Calculated properties

ScInN2 in Pmmn
functional: PBE
remark: doubtful: it includes the strain energy of another functional's geometry
ΔHf: -0.74 eV atom⁻¹

WGeSi, (001) film, about 12 Å thick ({101} on the underlying tetragonal axes), with Ti for the outermost Ge
functional: PBEsol
⟨dNN⟩: 2.605 Å
thickness t measured between outermost atomic centres: 11.20 Å
distance from a substituted site to the nearest host atom in the film: 2.662 Å

CdI2-type FeBr2 in P-3m1, sheet, 1 layer
functional: LDA
vacuum work function: 5.39 eV

rhombohedral BCZr2(10-10) in R-3m, 3.9 Å thick layer
functional: PBE
⟨dNN⟩: 2.280 Å
height difference between the highest and lowest nuclei in the film: 2.844 Å
minimum atomic pair distance r_min: 2.137 Å

monoclinic ordered TiSi0.5Ge0.5(100) in C2/m, 6.6 Å thick layer
functional: PBE
density of states N(E) averaged over approximately EF ± 0.2 eV: 0.682 states/eV per atom

WMoN2 in P3m1, (11-20) surface, 7.0 Å film
functional: r²SCAN
remark: doubtful: it includes the strain energy of another functional's geometry
surface energy per unit area: 2.59 J/m^2

monoclinic ordered Sn0.25Ge0.75(001) in C2/m, hydrogen-terminated film, 14.3 Å thick
functional: PBE+D3(BJ)
vacuum work function: 4.13 eV

monoclinic HfO2(001) in P2_1/c, 10.3 Å thick layer
functional: PBEsol
electron affinity: 3.37 eV
measured: HfO2 (phase not stated): electron affinity 2.7 eV